DFT results

We ran HSE06 on TiW7 in P4/mmm and found that its density of states within about 0.4 eV of the Fermi level is 0.344 states/eV per atom.